G0W0 from r²SCAN (with r²SCAN's spin-orbit coupling added) gives CaHgO2 (R-3m) a calculated minimum direct band gap (G0W0+SOC) of 4.74 eV and a calculated Eg,dir − Eg (G0W0+SOC) of 0.47 eV.
G0W0 from r²SCAN (with r²SCAN's spin-orbit coupling added) predicts that SrSnS2 (Pm) has a calculated minimum direct band gap (G0W0+SOC) of 1.22 eV and a calculated Eg,dir − Eg (G0W0+SOC) of 0.02 eV.